## K₃TaNb₂O₉ in Cmmm, No. 65
DFT-PBEsol results
remark: doubtful
orientationally averaged effective hole mass (harmonic average): 1.450 m0

## In2Ga3As5 in R3m
PW91 results
cell volume per atom: 26.5 Å3/atom